DFT results

We ran harmonic transition-state theory on optB88-vdW//rev-vdW-DF2 on the decomposition of chemisorbed or physisorbed CH3CC to surface-bound CH2CC and H on Ni/Si-terminated NiSi(111) (remark: the same calculation in rev-vdW-DF2 missed its lab check on barriers) and found that its log10 of the rate constant of the forward reaction in s⁻¹ at 200 °C is 6.6, its log10 of the rate constant of the forward reaction in s⁻¹ at 300 °C is 7.7, its log10 of the rate constant of the forward reaction in s⁻¹ at 400 °C is 8.5 and its log10 of the site-normalized backward rate constant in s⁻¹ at unit coverages, 300 °C is 4.8.
When the reaction 1/2 H2(g) → H(surface) on Si(110) terminated with 1 ML H (one per top Si atom) and carrying an extra 4.8 H/nm² (1.25 nm² cell) is calculated with r2SCAN+rVV10 (remark: this method missed its lab check on metals; a rebuilt layer, which a real surface needn't reach), the average reaction energy from zero to this coverage is 0.07 eV and the average ΔE of reaction over the coverage range from 3.2 per nm² to the present coverage is 0.03 eV.
When the reaction CHCCH* → CHC* + CH* on Si-terminated IrSi(011) (axes b < a < c) is calculated with harmonic transition-state theory on rev-vdW-DF2 (remark: this method missed its lab check on barriers), the log10 of the rate constant of the forward reaction in s⁻¹ at 200 °C is -6.9, the log10 of the rate constant of the forward reaction in s⁻¹ at 300 °C is -3.3, the log10 of the rate constant of the forward reaction in s⁻¹ at 400 °C is -0.8 and the log10 of the site-normalized backward rate constant in s⁻¹ at unit coverages, 300 °C is 4.5.
When B on C's site next to F on C's site in 4H-SiC (space group P63mc) (4H polytype, charge +2, on the C site with 4 Si at 1.89 Å and the C site with 4 Si at 1.88 to 1.90 Å, atom: F with 3 Si at 1.82 to 2.30 Å, part of the defect) is calculated with r2SCAN, the ground-state partial charge on fluorine from Bader analysis is -0.93 e.
We ran LAK on r2SCAN geometries on an In atom (bonded to 5 O at 2.08 to 2.24 Å) in amorphous In-Ga-Zn oxide (In:Ga:Zn = 5:1:6) (defect-free, quenched sample 1) (remark: such values missed their lab check, which had only other elements; a learned potential made the glass) and found that its C_Q (e²qQ/h) of ¹¹⁵In is -158 MHz.
When L12 Rh3Ti ((111) top surface, current along [10-1], single crystal with fully diffuse surfaces) is calculated with r2SCAN + a Boltzmann size-effect model (remark: not checked against measurements; its bulk resistivity comes from a calculation that missed its lab check), the resistivity at 295 K for a film thickness of 5 nm is 19.7 μΩ-cm, the resistivity at 295 K for a film thickness of 10 nm is 15.8 μΩ-cm and the resistivity at 295 K for a film thickness of 20 nm is 13.8 μΩ-cm.
When the reaction O-SiH(NMe2)2* + NH2 → O-Si(NMe2)2* + NH3 (hydrogen abstraction by a radical; following O-H* + SiH(NMe2)3 → O-SiH(NMe2)2* + HNMe2; the grafted Si is bonded to one O of the surface) on α-cristobalite SiO2(101) with 4.9 single silanols per nm² (1.63 nm² cell) is calculated with transition-state theory on HSE06-D3(BJ)//r2SCAN+rVV10 with a CCSD(T) cluster correction (remark: not checked against measurements; depends by tenths of an eV on whether the radical is hydrogen-bonded; depends on whether the radical takes a hydrogen bond), the log10 surface reaction rate constant (s⁻¹, from the adsorbed state, 300 °C) is 10.6 and the log10 surface reaction rate constant (s⁻¹, from the adsorbed state, 400 °C) is 10.8.
We ran HSE06 on H_i in a-Ga2O3 (180-atom sample no. 3) (remark: a learned potential made the glass; not checked against measurements; the RPA puts such levels lower in energy) and found that its energy below the CB edge at which the formation energies of the most stable +1 site and the most stable -1 site cross (hydride only for charge -1) is -0.28 eV and its E_C − ε(+1/-1) with each charge state at its lowest-energy site is -0.14 eV.
When N on O's site near the interface of amorphous HfO2 on amorphous InGaZn4O7 (6.7 Å into the amorphous InGaZn4O7 from interface 1) is calculated with TASK (remark: one site in one model; a metastable level in HSE06; the glass itself may hold the carrier; includes a wider rearrangement of the stack; the same calculation in HSE06 missed its lab check), the Fermi level above the amorphous InGaZn4O7 VBM at which charge states +1 and 0 have equal formation energy is 0.76 eV.
We ran ωB97M-V/SMD//B3LYP-D4 on the second activated complex formed when an aqueous OH⁻ ion cleaves the gallium–arsenic bond of the GaAs model compound GaCl2(H2O)-AsH2 (3 further explicit waters, etchant at 1 mol/L, hydrolysis; at this point: H transfer) and found that its q_IAO(central Ga) is 1.06 e and its partial charge on the leaving arsenic from intrinsic atomic orbital analysis is -0.49 e.
We ran r2SCAN+rVV10 on one N2 molecule in borophosphosilicate glass with a 3:2:14 molar ratio of boron to phosphorus to silicon (model composition Si28B6P4O75) (at one cell's bottleneck, in a ring of 7 Si, 1 B, 3 P and 11 O atoms, centred 2.39 Å from the nearest atom of the undisturbed glass, closest contact N to O 2.58 Å) (remark: the glass is a bond-switching model) and found that its length of the activated jump is 5.6 Å, its largest net host-atom displacement for the hop across the barrier is 0.5 Å, its migration energy E_m for that individual jump from its shallower side, computed with coarser settings is 0.34 eV and its hopping barrier for that one jump from its deeper minimum, using coarser settings is 0.53 eV.
We ran r2SCAN ΔSCF on HSE06 geometries on a Si atom (bonded to 1 O at 1.72 Å and 2 Si at 2.40 Å; 0.0 Å from the defect's centre; 0.2 Å into the Si from the Si/SiO2 interface at the channel's upper face) at a Si dangling bond (backed by two Si and one O) (charge -1; 0.2 Å into the Si from the Si/SiO2 interface at the channel's upper face) in a stack of HfO2/SiO2 on Si(001) (model 2) (remark: atoms' shifts narrowly missed their lab check; one small model of the interface; the frozen core made Si's shifts 12% too large in test molecules) and found that its Si 2p CLS vs. the average BE inside defect-free Si is -0.47 eV.
We ran transition-state theory on r2SCAN+rVV10 on MoCl5 adsorbed on a full inhibitor layer of aniline (bound by aniline + OH* → C6H6N* + H2O; 4.2 per nm²) on a-HfO2 slab with 6.7 surface OH per nm² (1.19 nm² cell) (remark: not checked against measurements; one patch of a glass that a learned potential made; the adsorbed precursor is ionized, so this holds only at about one per cell; with estimated vibrations) and found that its molecular desorption activation energy from the local Arrhenius slope at 400 °C is 0.79 eV, its log10 A (s⁻¹), molecular desorption, 400 °C is 16.5, its common logarithm of k_des in s⁻¹ for the molecularly adsorbed species leaving intact at 250 °C is 8.9, its common logarithm of k_des in s⁻¹ for the molecularly adsorbed species leaving intact at 400 °C is 10.6 and its common logarithm of k_des in s⁻¹ for the molecularly adsorbed species leaving intact at 550 °C is 11.7.
We ran optB88-vdW//rev-vdW-DF2 on the decomposition of CH3NH* into CH3* + NH* on the Si-terminated (021) facet of TiSi2 in the C49 structure (cell axes a < c < b) (remark: the same calculation in rev-vdW-DF2 missed its lab check) and found that its reaction barrier measured from the adsorbed reactant is 2.24 eV.
When Mo(CO)6 adsorbed on a full inhibitor layer of 1,3-dimethylimidazol-2-ylidene (bound by IMe → C5H7N2* + ½ H2; 2.6 per nm²) on bare Mo(110) (1.54 nm² cell) is calculated with r2SCAN+rVV10 (remark: not checked against measurements; the adsorbed precursor has a lower state, perhaps behind a barrier), the non-dissociative adsorption energy (negative if bound) is -0.58 eV.
We ran rev-vdW-DF2 on r2SCAN+rVV10 geometries on the reaction Zr-O + H2O → Zr-OH + H-O of one molecule with one Zr-O bond in glassy ZrO2 (at one 2.05 Å bond picked as typical, with the attacked Zr bonded to 7 O, and the leaving O to 3 Zr at angles of 98° and 140° to the bond) (remark: not checked against measurements; a learned potential made the glass; other bonds change too; the search is unsure in glasses with a metal) and found that its insertion energy of the intact molecule from the gas phase to a site beside the bond in the empty glass is 1.55 eV.
When the gas-phase electron-impact dissociative ionization MoCl(NH2) + e⁻ → Cl⁺ + Mo(NH2) + 2e⁻ is calculated with ωB97M-V//ωB97X-D3(BJ) (remark: not checked against measurements; a structure keeps a stray imaginary mode), the thermodynamic threshold (T = 0 K) is 17.44 eV.
When the gas-phase reaction Ti(nBu)(NMe2)3 → TiH(NMe2)3 + C4H8 (C4H8: 1-butene) is calculated with transition-state theory on r2SCAN-D4//ωB97M-V (remark: not checked against measurements), the log10(k∞/s⁻¹) at 200 °C is -4.1, the log10(k∞/s⁻¹) at 300 °C is -1.2 and the log10(k∞/s⁻¹) at 400 °C is 0.9.
When the aqueous oxidation of the Si-C bond of Si(OSiH3)3-CH3 (a cluster model of a low-k organosilicate) by HO2⁻ (3 further explicit waters, etchant at 1 mol/L, multistep oxidation) is calculated with ωB97M-V/SMD//B3LYP-D4 (remark: this method missed its lab check; probably too high, as this functional overestimates saddles with a long O-O bond), the Gibbs energy of the second transition state relative to the separated reactants (C-O forms, Si-C breaks and O-O breaks, 25 °C) is 120.8 kJ/mol.
We ran HSE06 on r2SCAN+rVV10 geometries on the polar Pca2₁ phase of Hf0.5Zr0.5O2 with 6.25 cat.% Sc and compensating vacancies on 1.56% of O sites ((001) film at +2% biaxial strain, one quasi-random Hf15Zr15Sc2O63 cell, uniform polarization reversal through the tetragonal structure) (remark: not checked against measurements; the tetragonal structure is distorted) and found that its polarization switching barrier is 25.3 meV per formula unit.
We ran RPBE//rev-vdW-DF2 on cyclo[C(C(CH)(CH3))CHCHC(CH3)CHCH] adsorbate on the (10-11) surface of ruthenium (remark: the same calculation in rev-vdW-DF2 missed its lab check) and found that its formation energy relative to CH4(g) and H2(g) is 10.06 eV.
We ran transition-state theory with Eckart tunneling on r2SCAN-D4//ωB97X-D3(BJ) on the gas-phase ligand-exchange reaction WO2Cl2 + Si2H6 → WH(O)2Cl + SiH3SiH2Cl (remark: not checked against measurements) and found that its log10 rate constant (cm3 molecule-1 s-1, 100 °C, high-P limit) is -29.1, its log10 rate constant (cm3 molecule-1 s-1, 200 °C, high-P limit) is -26.0, its log10 rate constant (cm3 molecule-1 s-1, 300 °C, high-P limit) is -24.0 and its log10 rate constant (cm3 molecule-1 s-1, 400 °C, high-P limit) is -22.5.
We ran rev-vdW-DF2 on adsorbed BF on Pt(111) and found that its shortest interfacial B–Pt bond, adsorbate B to surface Pt is 2.11 Å and its boron–fluorine bond length in the adsorbate is 1.31 Å.
We ran r2SCAN on a Ga atom (neighbours O at 1.83, 1.87, 1.88 and 1.91 Å; nearest metal Zn at 2.98 Å; 4.57 Å from the defect) at an O vacancy (charge +1; the missing O was bonded to 2 Ga and 2 Zn; nearest metals Ga at 1.8 Å, Zn at 2.0 Å, Zn at 2.3 Å, Ga at 2.4 Å and Ga at 3.6 Å) in amorphous InGaZnO4 cooled from the melt at 3 K/ps (remark: not checked against measurements; a learned potential made the glass; this method's Ga and In couplings were 30 to 70% too small in two measured radicals; the isotropic part lacks core polarization; this form is never the stable one in HSE06) and found that its ⁶⁹Ga isotropic hyperfine coupling constant is 64.4 MHz, its ⁶⁹Ga principal hyperfine coupling (smallest in magnitude) is 62.0 MHz, its ⁶⁹Ga hyperfine principal value (intermediate in magnitude) is 62.2 MHz and its largest-magnitude ⁶⁹Ga A-tensor principal component is 68.9 MHz.
When rhodium at an interstitial site in sapphire (aluminum(III) oxide) (net spin 2 μB at charge +1 and 1 μB at charge 0) is calculated with HSE06 (remark: such energies were too low in their lab check), the E_em for electron capture at q = +1 (vertical, if radiative) is 0.56 eV, the E_abs for electron photoemission to the conduction band from q = 0 (vertical) is 4.78 eV, the vertical transition energy for radiative hole capture, initial charge state 0 is 3.34 eV and the Franck-Condon photoionization energy for hole release from charge +1 is 7.56 eV.
When (tert-butyl)phosphine adsorbed on amorphous Si2N2O surface terminated with 1.7 NH2, 3.4 OH and 3.4 NH groups per nm² (1.18 nm² cell, gas at 10 Pa) is calculated with transition-state theory on r2SCAN+rVV10 (remark: not checked against measurements; one patch of a glass that a learned potential made; the slab has a lower form), the log₁₀ of the equilibrium fractional surface coverage of the undissociated molecule at 250 °C, reactions excluded is -7.6.
We ran r2SCAN+rVV10 on one Cd atom on a free-standing 1H-MoSe2 sheet with an isolated Mo vacancy (where it lands) and found that its net Bader charge of Cd is 0.79 e, its Hirshfeld-partitioned spin magnetization on Cd is 0.05 μ_B, its spin moment of the whole cell (N↑ − N↓) is 2 μ_B and its closest Cd–Se distance is 2.73 Å.
When the Langmuir–Hinshelwood step CoCl2(a) + Al(a) → AlCl(a) + CoCl(a) on the Al/Co-terminated (110) face of CoAl is calculated with rev-vdW-DF2 (remark: the saddle is only one stage's, and another may be higher; DFT didn't follow the whole path), the d_TS(Co-Cl), breaking bond is 2.16 Å, the Cl-Al bond length in the transition state (forming bond) is 3.11 Å, the abs(ν_imag) at the TS, rigid slab is 77 cm⁻¹, the Bader charge on the adsorbate in the transition state (net) is -0.45 e and the ΔZPE‡ (forward) is -0.01 eV.
When Al0.75Sc0.25N in the flat-layer P6_3/mmc-type hexagonal structure (planarity imposed), 8.33% of cation sites occupied by B (clamped to the wurtzite phase's (0001) plane at +1% biaxial strain, one quasi-random Al32Sc12B4N48 cell) is calculated with r2SCAN+rVV10, the effective coordination of N atoms is 3.3 and the mean N bond length is 1.838 Å.
When boron at an interstitial site in Dy2O3 (dysprosium sesquioxide) (space group #206) (with chemical potentials relative to the elements of 0 eV for B) is calculated with r2SCAN with HSE06 band edges (remark: a lower state may be missing; the guest's 4f shell is frozen; not checked against measurements), the formation energy (charge +3, Fermi level at VBM) is -8.52 eV, the formation energy (charge +1, Fermi level at VBM) is -0.82 eV, the formation energy (charge 0, Fermi level at VBM) is 3.69 eV and the formation energy (charge -1, Fermi level at VBM) is 8.60 eV.
We ran transition-state theory on ωB97M-V//r2SCAN+rVV10 (no better than guessing on published processes) on the initial uptake of Ge2H6 with no inhibitor on H-terminated Si(100)-(2×1) (one H per dimer atom) vs. a-SiO2 (4.1 OH/nm²) (precursor at 10 Pa) (remark: r2SCAN+rVV10 missed its lab check on sticking probabilities; first steps on ideal surfaces, not a film's selectivity; one patch of a glass that a learned potential made; the slab has a lower form; this approach missed its lab check on selectivity) and found that its uptake-rate ratio of hydrogen-passivated silicon to SiO2 at 400 °C (log10 scale) is -5.7, its uptake-rate ratio of hydrogen-passivated silicon to SiO2 at 500 °C (log10 scale) is -4.8 and its uptake-rate ratio of hydrogen-passivated silicon to SiO2 at 600 °C (log10 scale) is -4.2.
When CH3C(CH)CH* dissociation to CH3CCH* + CH* on Mo3Si(110)-Si is calculated with r2SCAN+rVV10//rev-vdW-DF2 (remark: not checked against measurements), the Δ_rE for separately adsorbed species is 0.81 eV.